First-principles data

Compound, Symmetry, Case, measured, Functional, Remark, Result
Bi2Te3, R-3m, "ultrathin sheet, 2 layers", -, vdW-DF-cx, -, m_e* 0.09 mₑ
beta-Si3N4, P63/m, "C substituting for N (site 1 of 2), 1 in 16", -, PBEsol, -, a-axis length 7.663 angstrom; unit-cell edge length c 2.937 angstrom; mean dopant-site bond length (CN = 3) 1.807 angstrom; relative variation of the volume per atom 1.281 %
ordered W0.5Mo0.5, Cmmm, "(010) face, 6.7 Å film", -, rev-vdW-DF2, -, calculated E_gap 0.00 eV
ordered Ta0.5Nb0.5C, P-6m2, "Sb(Nb) defect, 1 in 8", -, r²SCAN, -, substitution energy 5.73 eV
Au2PbP2, Cmcm, -, -, SCAN, -, density of states within about 0.4 eV of the Fermi energy 0.299 states/eV per atom
Ga2TeSe, P3m1, "sheet, 4 layers", -, PET-OMat-S+D3(BJ) (machine-learned potential), -, cleaving energy 0.31 J m-2
SiC, P3m1, "B(C) defect (site 3 of 5), 1 in 20", -, PBEsol, doubtful, substitution energy 2.11 eV
SrPbHfTiO6, Pmmm, -, -, MACE-MPA-0 (machine-learned potential), -, maximum zone-centre vibrational frequency of the computational cell 772.2 cm⁻¹
Ag3In, -, "(111) thin film, about 10 Å thick, with Sn for the outermost In", -, PBEsol, -, workfunction 4.46 eV
VMoGe4, P2_1/m, "(010) face, 6.9 Å film", -, PBE, -, mean nearest-neighbor separation 2.551 angstrom; film thickness measured between the outermost atomic centers 5.391 angstrom; minimum interatomic distance 2.525 angstrom
CaPd2As2, I4/mmm, -, -, PBEsol, -, volume per atom 18.6 A^3/atom
ordered GaAs0.8Sb0.2, R3m, -, -, AM05, doubtful: it includes the strain energy of another functional's geometry, heat of formation -0.28 eV atom⁻¹
KRbMg4As2S2, C222, -, -, PBEsol, doubtful: it includes the strain energy of another functional's geometry, "E_mix (ref. RbMg2AsS and KMg2AsS, both I-4m2) 1.552 meV per atom"
RuNiSi2, Pmn2_1, "(010) face, 10.9 Å film", -, SevenNet-0 (machine-learned potential), -, surface energy 1.83 J m-2
2H-GaSb, -, "(10-10) face, 7.6 Å film", -, PET-OMAD-S (machine-learned potential), -, surface energy 0.45 J m-2
VWGe2Si2, P4/mmm, -, -, PET-OMAD-S (machine-learned potential), -, heat of formation -0.27 eV atom⁻¹
MgZn4S3O2, Imm2, -, -, r²SCAN+D3(BJ)-ATM, -, heat of formation -1.38 eV atom⁻¹
ordered Zn0.5Cd0.5Ge0.5Si0.5O3, R3, -, -, LDA, -, volume per atom 9.9 A^3/atom
Ti3TaAl8, Cm, "neutral N(i) defect, 24-atom cell", -, PBE, -, density of states within about 0.4 eV of the Fermi energy 0.464 states/eV per atom
omega-Zr, P6/mmm, "(0001) face, 5.2 Å film", "Zr (α (hcp), P63/mmc): mean surface energy 1.9 J/m²", PBEsol, -, surface energy 2.26 J m-2
fluorite-type CoSi2, Fm-3m, "neutral Co(Si) defect, 24-atom cell", -, LDA, -, density of states within about 0.4 eV of the Fermi energy 0.405 states/eV per atom
ordered PbSe0.5S0.5, P4/mmm, -, -, rSCAN, -, volume per atom 27.9 A^3/atom
R8 Ge, R-3, -, -, LDA, -, density of states within about 0.4 eV of the Fermi energy 0.175 states/eV per atom
HfVS4, C2/m, "ultrathin sheet, 2 layers", -, r²SCAN, -, magnetization M 0.17 μ_B/atom